DFT (PBEsol) predicts that the Ta-Pt-Ga compound TaPtGa (space group P63/mmc, #194) has a bulk modulus of 220 GPa. MACE-MPA-0 (machine-learned potential) predicts that the Zr-Zn-Ga compound ZrZnGa2 (space group P4/mmm, #123) has a bulk modulus of 118 GPa. rVV10 predicts that CdSn2I3Br3 (space group Cm, #8) has a bulk modulus of 18 GPa. DFT (PBEsol) gives the Hf-Cu-Zn compound HfCuZn2 (space group F-43m, #216) a bulk modulus of 131 GPa. HSE12 predicts that the yttrium zirconium boride YZrB4 (space group P6/mmm, #191) has a bulk modulus of 211 GPa. SevenNet-l3i5 (machine-learned potential) predicts that Zr6AgGa (space group Pm-3) has a bulk modulus of 92 GPa. DFT (r2SCAN) gives the tin silicide SnSi5 (space group Imm2, #44) a bulk modulus of 85 GPa. SevenNet-0 (machine-learned potential) gives the mercury beryllium selenide Hg3Be2Se5 (space group R3m, #160) a bulk modulus of 52 GPa. SevenNet-0+D3(BJ) (machine-learned potential) gives the rubidium sodium cadmium telluride RbNaCdTe2 (space group I-4m2, #119) a bulk modulus of 19 GPa. MACE-MPA-0 (machine-learned potential) gives the copper nickel silicide CuNi2Si (space group P4/mmm, #123) a bulk modulus of 189 GPa. DFT (PBEsol) predicts that the Hf-Ru-Pd-Ga compound HfRuPdGa (space group I-4m2, #119) has a bulk modulus of 197 GPa. PET-MAD-S 1.6 (machine-learned potential) gives Na2Al2PoTe3 (space group Fmm2) a bulk modulus of 25 GPa. PET-MAD-S 1.6 (machine-learned potential) predicts that In3AlGa2Sb6 (space group P31m) has a bulk modulus of 45 GPa. DFT (PBEsol) predicts that the La-Y-Sn compound LaYSn2 (space group Amm2, #38) has a bulk modulus of 66 GPa. EAM (force field) predicts that the Co-Ni-Cu compound CoNi3Cu2 (space group P2/m, #10) has a bulk modulus of 162 GPa. DFT (PBEsol) predicts that MgZn2SeTe2 (space group P3m1, #156) has a bulk modulus of 48 GPa. HISS gives BeHgGeS4 (space group I-4, #82) a bulk modulus of 55 GPa. hybrid DFT (HSE06) predicts that the Ca-In compound Ca4In (space group I4/m, #87) has a bulk modulus of 21 GPa. DFT (PBEsol) gives MgScCu2Ag2 (space group Imm2) a bulk modulus of 104 GPa. MACE-MPA-0 (machine-learned potential) predicts that BaCa2O3 (space group Immm) has a bulk modulus of 79 GPa. MACE-MPA-0 (machine-learned potential) predicts that the yttrium silver indium telluride Y3Ag4InTe8 (space group C2/m, #12) (remark: doubtful) has a bulk modulus of 29 GPa. DFT (PBEsol) predicts that Sn5STe4 (space group C2/m) has a bulk modulus of 49 GPa. DFT (PBEsol) predicts that Ga5In3P8 (space group P3m1) has a bulk modulus of 76 GPa. SevenNet-l3i5 (machine-learned potential) predicts that the Ca-Mg-Pd compound Ca2Mg3Pd (space group R-3m, #166) has a bulk modulus of 37 GPa. PET-OMat-S+D3(BJ) (machine-learned potential) gives the magnesium cadmium zinc telluride MgCdZn4Te6 (space group Pmm2, #25) a bulk modulus of 45 GPa. MACE-MPA-0 (machine-learned potential) predicts that Hf3ZrCN3 (space group P4/mmm) has a bulk modulus of 273 GPa. MACE-MPA-0 (machine-learned potential) predicts that the sodium gold phosphide NaAuP2 (space group Cm, #8) has a bulk modulus of 38 GPa. MACE-MPA-0 (machine-learned potential) gives the tungsten titanium vanadium carbide WTi2VC4 (space group R3m, #160) a bulk modulus of 317 GPa. DFT (PBEsol) gives the Ti-V compound Ti5V3 (space group P4/mmm, #123) a bulk modulus of 134 GPa. MACE-MPA-0 (machine-learned potential) gives the Ta-W-Mo compound TaW4Mo (space group Cmm2, #35) a bulk modulus of 341 GPa. PET-OMat-S (machine-learned potential) gives the Y-Ti compound YTi3 (space group Cmcm, #63) a bulk modulus of 73 GPa. Stillinger-Weber (force field) gives Cd4Zn2SeS3Te2 (space group C2) a bulk modulus of 60 GPa.